Simulation summary

Calculations on ScGe2SbTe5 [P3m1] (-3% biaxial strain in the (0001) plane) with rev-vdW-DF2 yield an energy relative to the unstrained structure of 14.40 meV per atom and an avg. in-plane stress (+ = tension) of -2.715 GPa. With GFN1-xTB (tight binding), we obtain for ordered NiGe$_{0.25}$Si$_{0.75}$ [P2$_{1}$] (-4.5% biaxial (001) strain at constant perpendicular cell length) (remark: doubtful: it relaxed to a cell whose proportions differ from the given one's by over 8%) an energy relative to the unstrained structure of 39.93 meV per atom and an avg. in-plane stress (+ = tension) of -11.33 GPa. With SevenNet-l3i5 (machine-learned potential), we obtain for Al1 Ga2 In1 O6 [Cm] ((001) plane strained biaxially by -0.8%) an energy relative to the unstrained structure of 1.054 meV per atom and an avg. in-plane stress (+ = tension) of -1.803 GPa. With MACE-MPA-0+D3(BJ) (machine-learned potential), we obtain for Bi1 Cd1 Cl1 O2 [P2$_{1}$/m] (+0.5% strain applied along the [001] axis) an energy relative to the unstrained structure of 0.112 meV per atom and a uniaxial stress σ (positive in tension) of 0.373 GPa. With PET-OMat-S+D3(BJ) (machine-learned potential), we obtain for Li8GeO6 [R-3] (+0.8% biaxial strain in the (0001) plane) an energy relative to the unstrained structure of 0.760 meV per atom and an avg. in-plane stress (+ = tension) of 1.866 GPa. Calculations on layered LiCoO2 [R-3m] (+2% biaxial strain in the (0001) plane) with vdW-DF2 yield an energy relative to the unstrained structure of 7.876 meV per atom and an avg. in-plane stress (+ = tension) of 6.853 GPa. Calculations on an isolated sheet of ordered W$_{0.5}$Mo$_{0.5}$S$_{2}$ (in-plane strain: +0.5%, biaxial) with MACE-MPA-0+D3(BJ) (machine-learned potential) yield an energy relative to the unstrained structure of 0.882 meV per atom and an avg. in-plane σ$_{2D}$ (tension > 0) of 0.964 N/m. With PBE+D3, we obtain for defect chalcopyrite ZnIn$_{2}$Te$_{4}$ ((001) plane strained biaxially by -1.6%) an energy relative to the unstrained structure of 2.441 meV per atom and an avg. in-plane stress (+ = tension) of -0.751 GPa.